Calculated properties

compound	symmetry	functional	result
Gd1 In2 La1 Ni4	#25	DFT (r2SCAN)	n(La 5d) per atom summed over filled states 2.4; La 5d-band center vs. EF (occupied states) -2.55 eV; n(La 4f) per atom summed over filled states 0.2; La 4f-band center vs. EF (occupied states) -1.71 eV; n(Gd 5d) per atom summed over filled states 2.2; Gd 5d-band center vs. EF (occupied states) -2.55 eV
Fe1 La2 N2	#139	DFT (r2SCAN)	n(N 2p) per atom summed over filled states 4.0; N 2p-band center vs. EF (occupied states) -3.22 eV
Co1 Fe3 O24 P6 Sb2	#146	r2SCAN+U	n(Co 3d) per atom summed over filled states 6.8; cobalt 3d band centre (filled states only, valence band top at zero) -4.79 eV; n(Fe 3d) per atom summed over filled states 5.6; iron 3d band centre (filled states only, valence band top at zero) -5.71 eV; n(Sb 5s) per atom summed over filled states 1.7; antimony 5s band centre (filled states only, valence band top at zero) -6.05 eV
Co1 Zn15	#187	DFT (r2SCAN)	n(Co 3d) per atom summed over filled states 8.1; Co 3d-band center vs. EF (occupied states) -1.74 eV; n(Zn 3d) per atom summed over filled states 10; Zn 3d-band center vs. EF (occupied states) -8.07 eV
Co4 Dy7 Ge12 In1	#83	DFT (r2SCAN)	n(In 5p) per atom summed over filled states 2.1; In 5p-band center vs. EF (occupied states) -2.99 eV; n(Ge 4s) per atom summed over filled states 1.4; Ge 4s-band center vs. EF (occupied states) -8.83 eV; n(Ge 4p) per atom summed over filled states 2.8; Ge 4p-band center vs. EF (occupied states) -3.19 eV
Ag1 Au4 La1	#216	DFT (r2SCAN)	n(Au 5d) per atom summed over filled states 9.7; Au 5d-band center vs. EF (occupied states) -4.84 eV
Rh1 Sc1 Zn2	#139	DFT (r2SCAN)	n(Sc 3d) per atom summed over filled states 2.1; Sc 3d-band center vs. EF (occupied states) -2.77 eV; n(Rh 4d) per atom summed over filled states 8.6; Rh 4d-band center vs. EF (occupied states) -2.79 eV; n(Zn 3d) per atom summed over filled states 9.9; Zn 3d-band center vs. EF (occupied states) -7.74 eV
Al7 S10	#155	DFT (r2SCAN)	n(Al 3p) per atom summed over filled states 1.6; n(S 3p) per atom summed over filled states 4.7; sulfur 3p band centre (filled states only, valence band top at zero) -2.78 eV
Ag2 Au8 Ge1	#123	DFT (r2SCAN)	n(Ag 4d) per atom summed over filled states 9.9; Ag 4d-band center vs. EF (occupied states) -4.62 eV; n(Au 5d) per atom summed over filled states 9.7; Au 5d-band center vs. EF (occupied states) -4.42 eV; n(Ge 4s) per atom summed over filled states 1.6; Ge 4s-band center vs. EF (occupied states) -9.03 eV
F1 Fe1 O3 Sr2	#129	r2SCAN+U	n(Fe 3d) per atom summed over filled states 5.7; iron 3d band centre (filled states only, valence band top at zero) -5.30 eV; n(O 2p) per atom summed over filled states 5.3; oxygen 2p band centre (filled states only, valence band top at zero) -2.30 eV; n(F 2p) per atom summed over filled states 5.8; fluorine 2p band centre (filled states only, valence band top at zero) -4.45 eV
Co1 F5 Mg1	#14	r2SCAN+U	n(Co 3d) per atom summed over filled states 6.6; cobalt 3d band centre (filled states only, valence band top at zero) -4.33 eV; n(F 2p) per atom summed over filled states 5.7; fluorine 2p band centre (filled states only, valence band top at zero) -2.15 eV
Au1 Ba1 Ge1 Si2 Sr1	#69	DFT (r2SCAN)	n(Ge 4p) per atom summed over filled states 3.5; Ge 4p-band center vs. EF (occupied states) -2.81 eV; n(Si 3p) per atom summed over filled states 3.4; Si 3p-band center vs. EF (occupied states) -3.12 eV
Ag7Zn3Al2	P-1	DFT (r2SCAN)	n(Ag 4d) per atom summed over filled states 9.8; Ag 4d-band center vs. EF (occupied states) -5.29 eV; n(Zn 3d) per atom summed over filled states 10; Zn 3d-band center vs. EF (occupied states) -7.83 eV; n(Al 3p) per atom summed over filled states 3.0; Al 3p-band center vs. EF (occupied states) -3.50 eV
C18H8N4Se2Te2	P-1	r2SCAN+rVV10	n(C 2p) per atom summed over filled states 2.7; C 2p-band center vs. EF (occupied states) -5.79 eV; n(H 1s) per atom summed over filled states 0.6; H 1s-band center vs. EF (occupied states) -7.14 eV; n(N 2p) per atom summed over filled states 3.5; N 2p-band center vs. EF (occupied states) -4.58 eV
Cu1 La2 Rh3	#166	DFT (r2SCAN)	n(Cu 3d) per atom summed over filled states 9.6; Cu 3d-band center vs. EF (occupied states) -3.03 eV
Co1 F2 O2	#13	r2SCAN+U+rVV10	n(Co 3d) per atom summed over filled states 7.1; cobalt 3d band centre (filled states only, valence band top at zero) -2.25 eV; n(O 2p) per atom summed over filled states 3.7; oxygen 2p band centre (filled states only, valence band top at zero) -4.62 eV; n(F 2p) per atom summed over filled states 5.7; fluorine 2p band centre (filled states only, valence band top at zero) -4.13 eV
C8H10N2O4	#2	r2SCAN+rVV10	n(N 2p) per atom summed over filled states 3.8; nitrogen 2p band centre (filled states only, valence band top at zero) -4.55 eV
Cl1 Mo1 Nd1 O4	#55	DFT (r2SCAN)	n(Nd 5d) per atom summed over filled states 1.1; neodymium 5d band centre (filled states only, valence band top at zero) -3.28 eV; n(Mo 4d) per atom summed over filled states 3.4; molybdenum 4d band centre (filled states only, valence band top at zero) -4.72 eV; n(O 2p) per atom summed over filled states 4.7; oxygen 2p band centre (filled states only, valence band top at zero) -3.03 eV
Cl6 Cs1 Mn1 Y1	#149	r2SCAN+U+rVV10	n(Cs 5p) per atom summed over filled states 6.0; cesium 5p band centre (filled states only, valence band top at zero) -6.51 eV; n(Y 4d) per atom summed over filled states 1.6; n(Mn 3d) per atom summed over filled states 5.2; manganese 3d band centre (filled states only, valence band top at zero) -2.53 eV; n(Cl 3p) per atom summed over filled states 5.6
C12H15ClO3	#2	r2SCAN+rVV10	n(C 2p) per atom summed over filled states 2.8; carbon 2p band centre (filled states only, valence band top at zero) -4.91 eV; n(H 1s) per atom summed over filled states 0.7; hydrogen 1s band centre (filled states only, valence band top at zero) -5.28 eV; n(O 2p) per atom summed over filled states 4.5; oxygen 2p band centre (filled states only, valence band top at zero) -4.21 eV
Ga2 La1 Mg2 Zn2	#166	DFT (r2SCAN)	n(La 5d) per atom summed over filled states 2.4; La 5d-band center vs. EF (occupied states) -2.04 eV; n(La 4f) per atom summed over filled states 0.1; La 4f-band center vs. EF (occupied states) -1.49 eV; n(Zn 3d) per atom summed over filled states 9.9; Zn 3d-band center vs. EF (occupied states) -7.61 eV
Al2 Co2 Mn2 Ni1 Pt1	#115	DFT (r2SCAN)	n(Pt 5d) per atom summed over filled states 9.0; Pt 5d-band center vs. EF (occupied states) -4.36 eV; n(Al 3p) per atom summed over filled states 2.7; Al 3p-band center vs. EF (occupied states) -3.84 eV
La2AgSn3	Fmmm	DFT (r2SCAN)	n(La 5d) per atom summed over filled states 2.2; La 5d-band center vs. EF (occupied states) -1.98 eV; n(La 4f) per atom summed over filled states 0.1; La 4f-band center vs. EF (occupied states) -1.61 eV; n(Ag 4d) per atom summed over filled states 9.8; Ag 4d-band center vs. EF (occupied states) -5.48 eV
Na7Al(CO3)2(HCO3)2F4	P-1	DFT (r2SCAN)	n(O 2p) per atom summed over filled states 4.8; oxygen 2p band centre (filled states only, valence band top at zero) -3.08 eV; n(F 2p) per atom summed over filled states 5.7; fluorine 2p band centre (filled states only, valence band top at zero) -3.58 eV